Relaxed structures from a DFT study of SiH3SiH2SiH2 adsorbed on Si-terminated C54-TiSi2(111) precovered with 3.7 N(CH3)2 per nm²

They can include metastable forms and reference structures, such as a clean host or a free molecule. Learned potentials proposed many of the starting structures, and made any amorphous part.

A slab (C10H37N5Si51Ti24), relaxed in rev-vdW-DF2 with the first 30 atoms held:
127
Lattice="11.8869 0 0 -3.2621 11.4608 0 0 0 27.5" pbc="T T F"
Si 0.07 2.651 6
Si 6.014 2.651 6
Si 2.945 6.471 6
Si 8.889 6.471 6
Si -0.123 10.292 6
Si 5.82 10.292 6
Si 3.042 1.896 6.934
Si 8.986 1.896 6.934
Si -0.026 5.716 6.934
Si 5.917 5.716 6.934
Si 2.849 9.536 6.934
Si 8.792 9.536 6.934
Ti 5.072 0.384 7.256
Ti 11.016 0.384 7.256
Ti 2.004 4.204 7.256
Ti 7.947 4.204 7.256
Ti -1.065 8.024 7.256
Ti 4.879 8.024 7.256
Ti -0.968 3.448 8.19
Ti 4.975 3.448 8.19
Ti 1.907 7.269 8.19
Ti 7.85 7.269 8.19
Ti -1.162 11.089 8.19
Ti 4.782 11.089 8.19
Si 1.062 1.936 8.512
Si 7.005 1.936 8.512
Si 3.937 5.757 8.512
Si 9.88 5.757 8.512
Si 0.868 9.577 8.512
Si 6.812 9.577 8.512
Si 9.941 1.228 9.441
Si 0.931 5.016 9.439
Si 3.802 8.859 9.439
Si 3.978 1.204 9.452
Si 6.873 5.024 9.461
Si -2.181 8.848 9.451
Si 2.925 3.458 9.709
Si -0.143 7.254 9.692
Si 5.795 7.284 9.715
Si 2.718 11.101 9.724
Si 8.669 11.097 9.703
Si 8.875 3.477 9.765
Si 5.718 10.315 10.527
Si -0.266 10.356 10.532
Si -0.028 2.702 10.572
Si 5.92 2.725 10.572
Si 2.871 6.549 10.605
Si 8.816 6.53 10.668
Ti 1.769 8.817 11.025
Ti 1.988 1.195 11.141
Ti 7.941 1.154 11.085
Ti -1.044 5.002 11.134
Ti 4.821 4.98 11.1
Ti 7.725 8.827 11.184
Ti 10.95 0.424 11.855
Ti 1.913 4.181 11.889
Ti -1.117 7.984 11.924
Ti 4.795 8.017 11.941
Ti 4.939 0.351 11.98
Ti 7.928 4.21 12.079
Si 6.755 6.422 12.052
Si 0.943 6.473 12.142
Si 3.638 10.305 12.136
Si 3.974 2.711 12.201
Si 9.947 2.69 12.164
Si -2.212 10.391 12.243
Si 6.336 2.26 12.883
Si 0.084 9.935 12.867
Si 5.892 10.394 12.889
Si 0.335 2.509 13.175
Si 3.3 6.028 13.256
H 3.499 7.61 13.272
Si 9.614 5.969 13.382
Si 8.883 8.314 13.639
H -0.326 8.447 13.57
Si 6.524 8.091 14.037
N 0.847 10.945 14.128
N 7.161 3.235 14.154
H 2.527 0.895 14.319
H 8.644 1.717 14.376
H 5.549 4.583 14.439
H 2.354 9.48 14.444
H 11.589 0.144 14.666
H 0.382 6.361 14.769
H 6.598 6.787 14.819
C 3.293 0.408 14.934
N 0.224 2.171 14.895
H -2.526 8.939 14.93
C 8.129 2.477 14.98
C 6.221 3.951 15.032
N 3.453 5.932 14.999
C 1.821 10.262 15.001
H 2.985 3.877 15.104
N -1.654 5.854 15.057
H 3.879 7.975 15.302
C 11.609 0.93 15.436
H 3.947 1.19 15.361
H 8.887 3.161 15.395
H 0.575 4.156 15.432
H 2.566 10.987 15.374
C -0.427 6.487 15.504
H 5.623 3.225 15.615
H 6.755 4.59 15.747
H -0.56 7.577 15.683
H 10.583 1.041 15.842
H 7.608 1.966 15.813
C 3.179 4.734 15.766
H 8.299 5.462 15.775
H -0.465 11.331 15.764
C 0.278 3.212 15.896
C 3.622 7.075 15.877
H 1.308 9.799 15.866
Si 6.286 9.428 16.018
H 5.161 10.425 15.998
C 9.275 5.784 16.149
H 0.365 0.573 16.266
H -0.715 3.36 16.368
H 4.032 4.49 16.427
H 2.303 4.882 16.421
H 2.692 7.282 16.447
H 7.538 10.139 16.403
H -0.102 6.037 16.461
H 9.133 6.775 16.63
H 4.428 6.89 16.609
H 0.994 2.959 16.704
H 9.611 5.078 16.934
H 6.006 8.476 17.144

A slab (C10H37N5Si51Ti24), relaxed in rev-vdW-DF2 with the first 30 atoms held:
127
Lattice="11.8869 0 0 -3.2621 11.4608 0 0 0 27.5" pbc="T T F"
Si 0.07 2.651 6
Si 6.014 2.651 6
Si 2.945 6.471 6
Si 8.889 6.471 6
Si -0.123 10.292 6
Si 5.82 10.292 6
Si 3.042 1.896 6.934
Si 8.986 1.896 6.934
Si -0.026 5.716 6.934
Si 5.917 5.716 6.934
Si 2.849 9.536 6.934
Si 8.792 9.536 6.934
Ti 5.072 0.384 7.256
Ti 11.016 0.384 7.256
Ti 2.004 4.204 7.256
Ti 7.947 4.204 7.256
Ti -1.065 8.024 7.256
Ti 4.879 8.024 7.256
Ti -0.968 3.448 8.19
Ti 4.975 3.448 8.19
Ti 1.907 7.269 8.19
Ti 7.85 7.269 8.19
Ti -1.162 11.089 8.19
Ti 4.782 11.089 8.19
Si 1.062 1.936 8.512
Si 7.005 1.936 8.512
Si 3.937 5.757 8.512
Si 9.88 5.757 8.512
Si 0.868 9.577 8.512
Si 6.812 9.577 8.512
Si 9.932 1.204 9.448
Si 0.91 5.027 9.448
Si 3.796 8.853 9.449
Si 3.985 1.195 9.453
Si 6.862 5.02 9.451
Si -2.148 8.842 9.451
Si 2.928 3.449 9.711
Si 8.869 3.458 9.739
Si -0.148 7.281 9.732
Si 5.807 7.272 9.718
Si 2.732 11.098 9.737
Si 8.68 11.096 9.72
Si -0.052 2.688 10.586
Si 5.898 2.727 10.556
Si 2.829 6.515 10.563
Si 8.775 6.546 10.564
Si 5.715 10.346 10.579
Si -0.231 10.365 10.583
Ti 1.997 1.204 11.149
Ti 7.934 1.184 11.119
Ti -1.079 4.992 11.117
Ti 4.865 5.018 11.144
Ti 1.813 8.805 11.131
Ti 7.753 8.841 11.132
Ti 10.899 0.373 11.891
Ti 1.901 4.2 11.875
Ti 4.77 8.022 11.882
Ti 4.993 0.372 11.999
Ti 7.853 4.202 11.993
Ti -1.161 8.02 12.004
Si 3.934 2.742 12.21
Si 9.933 2.692 12.214
Si 0.898 6.502 12.161
Si 6.814 6.577 12.211
Si 3.813 10.334 12.191
Si -2.188 10.396 12.227
Si 6.239 2.38 12.899
Si 9.129 6.176 12.907
Si 0.154 9.979 12.929
Si 3.177 6.315 13.102
Si 0.303 2.536 13.173
Si 6.086 10.137 13.161
N 7.048 3.48 14.082
N -1.94 7.259 14.095
N 1 11.079 14.096
H 5.458 4.881 14.223
H 2.631 0.954 14.284
H 8.334 8.625 14.282
H 8.492 1.982 14.486
H -0.429 5.803 14.456
H 2.529 9.644 14.458
H 4.673 8.355 14.813
C 3.44 0.537 14.894
N 0.445 2.515 14.929
H 2.397 3.322 14.949
C 6.229 4.423 14.856
C 9.128 8.182 14.893
N 6.169 9.814 14.881
C 7.991 2.814 14.998
C -0.964 6.604 14.984
C 2.009 10.459 14.978
H 7.796 11.094 15.207
H 4.068 1.363 15.269
H 10.402 1.79 15.306
H 8.752 3.538 15.333
H 6.869 5.226 15.264
H -0.227 7.346 15.33
H -2.12 8.991 15.289
H 2.755 11.216 15.278
Si 2.792 6.409 15.488
C 5.346 8.831 15.544
C 1.605 3.009 15.647
H 5.742 3.9 15.699
H 8.668 7.649 15.747
H 2.997 0.01 15.762
C 11.249 2.226 15.844
H 1.439 5.84 15.771
C 7.058 10.515 15.781
H 7.459 2.42 15.886
H -1.471 6.171 15.869
H 2.632 7.845 15.896
H 1.529 10.049 15.886
H 5.962 8.033 16.007
H 2.009 2.232 16.324
H 1.335 3.876 16.275
H 4.724 9.282 16.344
H 10.909 3.145 16.364
H 7.603 9.806 16.433
H 6.504 11.207 16.447
H -0.314 1.51 16.625
H 4.018 4.031 17.318
Si 3.977 5.531 17.325
H 5.393 6.01 17.44
H 1.367 5.708 19.116
Si 2.77 6.219 19.215
H 2.713 7.713 19.264
H 3.352 5.732 20.504

A slab (C10H37N5Si51Ti24), relaxed in rev-vdW-DF2 with the first 30 atoms held:
127
Lattice="11.8869 0 0 -3.2621 11.4608 0 0 0 27.5" pbc="T T F"
Si 0.07 2.651 6
Si 6.014 2.651 6
Si 2.945 6.471 6
Si 8.889 6.471 6
Si -0.123 10.292 6
Si 5.82 10.292 6
Si 3.042 1.896 6.934
Si 8.986 1.896 6.934
Si -0.026 5.716 6.934
Si 5.917 5.716 6.934
Si 2.849 9.536 6.934
Si 8.792 9.536 6.934
Ti 5.072 0.384 7.256
Ti 11.016 0.384 7.256
Ti 2.004 4.204 7.256
Ti 7.947 4.204 7.256
Ti -1.065 8.024 7.256
Ti 4.879 8.024 7.256
Ti -0.968 3.448 8.19
Ti 4.975 3.448 8.19
Ti 1.907 7.269 8.19
Ti 7.85 7.269 8.19
Ti -1.162 11.089 8.19
Ti 4.782 11.089 8.19
Si 1.062 1.936 8.512
Si 7.005 1.936 8.512
Si 3.937 5.757 8.512
Si 9.88 5.757 8.512
Si 0.868 9.577 8.512
Si 6.812 9.577 8.512
Si 9.927 1.196 9.445
Si 0.915 5.033 9.435
Si 6.851 5.026 9.438
Si 3.996 1.205 9.461
Si -2.15 8.844 9.452
Si 3.798 8.854 9.45
Si 2.925 3.452 9.704
Si 8.864 3.453 9.732
Si -0.149 7.29 9.733
Si 5.81 7.273 9.725
Si 2.728 11.099 9.739
Si 8.68 11.096 9.72
Si 2.828 6.532 10.544
Si -0.062 2.68 10.566
Si 5.903 2.708 10.557
Si 8.781 6.546 10.565
Si 5.715 10.335 10.59
Si -0.231 10.37 10.585
Ti 1.981 1.206 11.133
Ti 7.926 1.159 11.085
Ti -1.057 4.991 11.112
Ti 1.812 8.829 11.127
Ti 7.754 8.832 11.139
Ti 4.864 5.024 11.165
Ti 1.853 4.202 11.843
Ti 10.905 0.376 11.89
Ti 4.784 8.04 11.885
Ti 4.982 0.41 11.994
Ti 7.878 4.196 11.996
Ti -1.157 8.02 12.005
Si 3.859 2.738 12.193
Si 9.87 2.67 12.218
Si 0.917 6.523 12.183
Si 6.81 6.57 12.241
Si -2.193 10.387 12.23
Si 3.804 10.356 12.208
Si 6.192 2.575 12.921
Si 9.139 6.163 12.914
Si 0.157 9.988 12.931
Si 3.175 6.251 13.03
Si 0.279 2.535 13.132
Si 6.061 10.186 13.193
N -1.94 7.236 14.114
N 0.935 11.145 14.09
H 2.494 0.95 14.245
H 8.3 8.565 14.28
Si 8.601 3.538 14.502
H -0.353 5.864 14.502
H 2.52 9.791 14.498
H 2.222 3.815 14.686
H 5.123 5.048 14.676
N 3.387 6.23 14.776
C 3.324 0.586 14.862
N 0.537 2.564 14.865
H 10.043 3.806 14.865
C 9.122 8.175 14.892
H 4.407 8.576 14.859
N 6.082 9.836 14.909
H 8.421 2.099 14.963
C -0.947 6.628 15.022
C 1.96 10.589 14.999
H 1.82 7.569 15.138
H 3.913 1.448 15.216
H -2.139 9.019 15.229
H 7.878 10.855 15.267
H 2.667 11.384 15.291
H 10.714 1.476 15.383
C 4.413 5.441 15.421
H -0.275 7.42 15.389
C 1.556 3.4 15.46
C 5.1 9.021 15.586
H 2.908 0.06 15.743
C 2.494 6.903 15.694
H 8.698 7.67 15.778
C 7.047 10.404 15.826
C -0.303 1.937 15.861
H -1.448 6.161 15.889
H 1.486 10.18 15.912
H 1.099 4.244 16.015
H 3.977 4.58 15.967
H 5.592 8.195 16.136
H 2.172 2.829 16.182
H 4.975 6.049 16.15
H 7.164 5.96 16.283
H 1.878 6.187 16.273
H 4.519 9.614 16.322
H 0.255 1.163 16.425
H 3.061 7.51 16.424
H 5.325 2.505 16.52
Si 7.747 4.59 16.454
H 7.456 9.622 16.493
H 6.59 11.181 16.47
H -0.675 2.683 16.589
H 8.885 4.772 17.425
Si 6.241 3.14 17.52
H 7.02 2.034 18.161
H 5.381 3.773 18.571

A slab (C10H37N5Si51Ti24), relaxed in rev-vdW-DF2 with the first 30 atoms held:
127
Lattice="11.8869 0 0 -3.2621 11.4608 0 0 0 27.5" pbc="T T F"
Si 0.07 2.651 6
Si 6.014 2.651 6
Si 2.945 6.471 6
Si 8.889 6.471 6
Si -0.123 10.292 6
Si 5.82 10.292 6
Si 3.042 1.896 6.934
Si 8.986 1.896 6.934
Si -0.026 5.716 6.934
Si 5.917 5.716 6.934
Si 2.849 9.536 6.934
Si 8.792 9.536 6.934
Ti 5.072 0.384 7.256
Ti 11.016 0.384 7.256
Ti 2.004 4.204 7.256
Ti 7.947 4.204 7.256
Ti -1.065 8.024 7.256
Ti 4.879 8.024 7.256
Ti -0.968 3.448 8.19
Ti 4.975 3.448 8.19
Ti 1.907 7.269 8.19
Ti 7.85 7.269 8.19
Ti -1.162 11.089 8.19
Ti 4.782 11.089 8.19
Si 1.062 1.936 8.512
Si 7.005 1.936 8.512
Si 3.937 5.757 8.512
Si 9.88 5.757 8.512
Si 0.868 9.577 8.512
Si 6.812 9.577 8.512
Si 9.927 1.196 9.446
Si 0.916 5.033 9.435
Si 6.851 5.026 9.438
Si 3.996 1.204 9.461
Si -2.15 8.843 9.452
Si 3.797 8.854 9.45
Si 2.926 3.452 9.705
Si 8.864 3.453 9.732
Si -0.149 7.29 9.733
Si 5.809 7.273 9.725
Si 2.728 11.099 9.739
Si 8.68 11.095 9.721
Si 2.829 6.533 10.546
Si -0.062 2.68 10.565
Si 5.901 2.708 10.557
Si 8.781 6.546 10.565
Si 5.715 10.334 10.593
Si -0.232 10.369 10.584
Ti 1.981 1.204 11.133
Ti 7.925 1.159 11.082
Ti -1.056 4.989 11.112
Ti 1.811 8.83 11.126
Ti 7.755 8.83 11.138
Ti 4.864 5.023 11.164
Ti 1.85 4.201 11.844
Ti 10.903 0.374 11.893
Ti 4.782 8.038 11.886
Ti 4.982 0.41 11.994
Ti 7.879 4.196 11.997
Ti -1.156 8.02 12.005
Si 3.857 2.739 12.195
Si 9.868 2.668 12.216
Si 0.921 6.525 12.184
Si 6.811 6.57 12.241
Si -2.195 10.387 12.231
Si 3.806 10.356 12.209
Si 6.192 2.574 12.92
Si 9.14 6.162 12.913
Si 0.153 9.992 12.93
Si 3.179 6.244 13.035
Si 0.277 2.537 13.13
Si 6.058 10.185 13.202
N -1.937 7.234 14.113
N 0.931 11.148 14.091
H 2.495 0.96 14.246
H 8.302 8.559 14.282
Si 8.601 3.532 14.503
H -0.35 5.86 14.498
H 2.506 9.784 14.498
H 2.132 3.88 14.74
H 5.115 5.004 14.672
N 3.38 6.187 14.782
H 4.362 8.578 14.824
C 3.323 0.593 14.863
N 0.51 2.546 14.866
H 10.044 3.785 14.872
C 9.126 8.17 14.893
N 6.059 9.808 14.914
H 8.403 2.096 14.965
C -0.943 6.624 15.019
C 1.952 10.586 14.999
H 3.914 1.452 15.218
H 1.829 7.542 15.156
H -2.136 9.016 15.229
H 10.717 1.387 15.319
H 7.873 10.777 15.317
H 2.665 11.375 15.291
C 4.4 5.385 15.42
H -0.269 7.416 15.384
C 1.492 3.398 15.496
C 5.061 8.99 15.564
H 2.904 0.067 15.743
C 2.492 6.859 15.705
C -0.324 1.863 15.827
H 8.705 7.665 15.78
H 3.961 4.516 15.947
H -1.442 6.157 15.887
H 1.476 10.179 15.912
C 7.023 10.34 15.854
H 0.998 4.191 16.093
H 5.538 8.139 16.09
H 2.139 2.824 16.188
H 4.957 5.981 16.163
H 7.151 5.962 16.263
H 1.864 6.145 16.272
H 4.49 9.57 16.317
H 0.25 1.091 16.379
Si 7.75 4.601 16.448
H 3.065 7.449 16.446
H 5.353 2.488 16.546
H 7.4 9.538 16.516
H 6.575 11.119 16.502
H -0.734 2.574 16.57
H 8.89 4.807 17.41
Si 6.267 3.142 17.534
H 7.065 2.05 18.177
H 5.409 3.772 18.587

A slab (C10H37N5Si51Ti24), relaxed in rev-vdW-DF2 with the first 30 atoms held:
127
Lattice="11.8869 0 0 -3.2621 11.4608 0 0 0 27.5" pbc="T T F"
Si 0.07 2.651 6
Si 6.014 2.651 6
Si 2.945 6.471 6
Si 8.889 6.471 6
Si -0.123 10.292 6
Si 5.82 10.292 6
Si 3.042 1.896 6.934
Si 8.986 1.896 6.934
Si -0.026 5.716 6.934
Si 5.917 5.716 6.934
Si 2.849 9.536 6.934
Si 8.792 9.536 6.934
Ti 5.072 0.384 7.256
Ti 11.016 0.384 7.256
Ti 2.004 4.204 7.256
Ti 7.947 4.204 7.256
Ti -1.065 8.024 7.256
Ti 4.879 8.024 7.256
Ti -0.968 3.448 8.19
Ti 4.975 3.448 8.19
Ti 1.907 7.269 8.19
Ti 7.85 7.269 8.19
Ti -1.162 11.089 8.19
Ti 4.782 11.089 8.19
Si 1.062 1.936 8.512
Si 7.005 1.936 8.512
Si 3.937 5.757 8.512
Si 9.88 5.757 8.512
Si 0.868 9.577 8.512
Si 6.812 9.577 8.512
Si 9.932 1.205 9.448
Si 0.91 5.028 9.448
Si 3.797 8.854 9.449
Si 3.986 1.196 9.453
Si 6.862 5.021 9.451
Si -2.148 8.842 9.451
Si 2.928 3.449 9.71
Si 8.869 3.458 9.74
Si -0.148 7.282 9.732
Si 5.807 7.273 9.718
Si 2.732 11.098 9.738
Si 8.68 11.096 9.719
Si -0.052 2.69 10.584
Si 5.899 2.729 10.556
Si 2.829 6.516 10.563
Si 8.775 6.547 10.565
Si 5.715 10.347 10.578
Si -0.231 10.366 10.584
Ti 1.997 1.206 11.15
Ti 7.935 1.185 11.121
Ti -1.078 4.994 11.119
Ti 4.865 5.019 11.144
Ti 1.814 8.806 11.131
Ti 7.753 8.842 11.133
Ti 10.901 0.376 11.89
Ti 1.906 4.205 11.874
Ti 4.772 8.024 11.882
Ti 4.992 0.372 11.999
Ti 7.853 4.204 11.995
Ti -1.161 8.02 12.004
Si 3.935 2.742 12.208
Si 9.933 2.694 12.215
Si 0.898 6.504 12.162
Si 6.814 6.578 12.211
Si 3.813 10.335 12.191
Si -2.187 10.397 12.226
Si 6.24 2.378 12.898
Si 9.127 6.179 12.909
Si 0.155 9.978 12.929
Si 3.177 6.323 13.103
Si 0.305 2.537 13.165
Si 6.089 10.139 13.157
N 7.043 3.481 14.083
N -1.94 7.262 14.096
N 0.999 11.081 14.095
H 5.447 4.877 14.216
H 2.627 0.953 14.28
H 8.337 8.633 14.286
H 8.492 1.989 14.493
H -0.428 5.806 14.457
H 2.535 9.654 14.46
C 3.436 0.538 14.891
N 0.458 2.543 14.92
H 2.421 3.326 14.916
C 6.217 4.421 14.853
C 9.132 8.189 14.895
H 4.733 8.345 14.85
N 6.191 9.842 14.881
C 7.983 2.818 15.003
C -0.963 6.607 14.985
C 2.009 10.465 14.979
H 7.792 11.165 15.166
H 4.063 1.366 15.265
H 10.404 1.862 15.318
H 8.738 3.546 15.344
H 6.852 5.226 15.264
H -0.226 7.35 15.33
H -2.113 8.997 15.288
H 2.75 11.227 15.281
Si 2.807 6.436 15.49
C 1.629 3.033 15.623
C 5.389 8.859 15.57
H 5.727 3.896 15.693
H 2.994 0.012 15.76
C -0.626 2.291 15.845
H 1.451 5.882 15.791
H 8.673 7.659 15.752
C 7.075 10.577 15.759
H 7.448 2.42 15.887
H -1.47 6.176 15.87
H 2.663 7.876 15.89
H 1.529 10.053 15.886
H 6.023 8.092 16.059
H 1.374 3.913 16.238
H 2.027 2.262 16.31
H 10.941 3.226 16.35
H 4.752 9.318 16.353
H 7.646 9.89 16.413
H 6.514 11.265 16.422
H -0.312 1.583 16.637
H 4.009 4.064 17.341
Si 3.996 5.564 17.328
H 5.421 6.017 17.424
H 1.389 5.888 19.104
Si 2.82 6.311 19.215
H 2.857 7.804 19.275
H 3.361 5.779 20.505

A slab (C10H30N5Si48Ti24), relaxed in rev-vdW-DF2 with the first 30 atoms held:
117
Lattice="11.8869 0 0 -3.2621 11.4608 0 0 0 27.5" pbc="T T F"
Si 0.07 2.651 6
Si 6.014 2.651 6
Si 2.945 6.471 6
Si 8.889 6.471 6
Si -0.123 10.292 6
Si 5.82 10.292 6
Si 3.042 1.896 6.934
Si 8.986 1.896 6.934
Si -0.026 5.716 6.934
Si 5.917 5.716 6.934
Si 2.849 9.536 6.934
Si 8.792 9.536 6.934
Ti 5.072 0.384 7.256
Ti 11.016 0.384 7.256
Ti 2.004 4.204 7.256
Ti 7.947 4.204 7.256
Ti -1.065 8.024 7.256
Ti 4.879 8.024 7.256
Ti -0.968 3.448 8.19
Ti 4.975 3.448 8.19
Ti 1.907 7.269 8.19
Ti 7.85 7.269 8.19
Ti -1.162 11.089 8.19
Ti 4.782 11.089 8.19
Si 1.062 1.936 8.512
Si 7.005 1.936 8.512
Si 3.937 5.757 8.512
Si 9.88 5.757 8.512
Si 0.868 9.577 8.512
Si 6.812 9.577 8.512
Si 9.926 1.201 9.443
Si 0.917 5.025 9.446
Si 4 1.207 9.462
Si 6.868 5.011 9.451
Si -2.148 8.841 9.452
Si 3.801 8.85 9.455
Si 2.928 3.45 9.709
Si 8.871 3.454 9.713
Si -0.149 7.284 9.743
Si 5.81 7.265 9.723
Si 2.731 11.099 9.739
Si 8.68 11.094 9.72
Si -0.066 2.677 10.578
Si 5.892 2.684 10.574
Si 2.832 6.534 10.559
Si 8.779 6.544 10.577
Si 5.705 10.345 10.576
Si -0.228 10.377 10.581
Ti 1.99 1.206 11.136
Ti 7.936 1.178 11.108
Ti -1.062 4.992 11.128
Ti 4.875 5.019 11.149
Ti 1.805 8.833 11.127
Ti 7.752 8.841 11.135
Ti 10.891 0.385 11.883
Ti 1.865 4.177 11.862
Ti 7.84 4.209 11.898
Ti 4.789 8.045 11.889
Ti 4.983 0.409 11.985
Ti -1.152 8.014 12.021
Si 3.889 2.736 12.207
Si 9.862 2.689 12.211
Si 0.954 6.522 12.21
Si 6.812 6.569 12.24
Si -2.195 10.394 12.228
Si 3.795 10.354 12.209
Si 6.236 2.575 12.948
Si 9.123 6.155 12.924
Si 0.146 10.009 12.928
Si 3.227 6.189 13.052
Si 0.178 2.685 13.17
Si 6.087 10.149 13.15
N -1.922 7.229 14.117
N 0.929 11.145 14.109
H 2.522 0.99 14.25
H 8.368 8.619 14.299
H -0.409 5.771 14.481
H 2.484 9.75 14.51
H 5.278 4.97 14.581
N 3.533 6.129 14.79
C 3.331 0.599 14.88
N 0.128 2.77 14.928
C 9.149 8.159 14.915
N 6.185 9.933 14.886
H 2.105 3.49 15.025
C -0.969 6.551 15.016
H 4.701 8.452 14.952
C 1.932 10.552 15.017
H 9.999 2.196 15.127
H 7.738 11.334 15.105
H 1.912 7.376 15.241
H 3.931 1.447 15.251
H -2.092 8.957 15.322
H 2.654 11.326 15.331
C 4.62 5.364 15.37
H -0.256 7.292 15.414
C 5.34 9.031 15.635
H 2.884 0.074 15.747
C 10.811 2.632 15.725
C 1.245 3.302 15.687
C 7.069 10.715 15.725
C 2.669 6.77 15.759
H 8.67 7.627 15.76
H -1.504 6.088 15.867
H 1.44 10.135 15.918
H 4.235 4.504 15.956
H 10.467 3.617 16.102
H 5.229 5.988 16.05
H 0.974 4.259 16.177
H 5.948 8.313 16.224
H 2.147 6.03 16.396
H 3.244 7.434 16.431
H 4.692 9.578 16.35
H 7.695 10.061 16.364
H 6.499 11.384 16.398
H 1.556 2.6 16.486
H 10.989 1.985 16.605
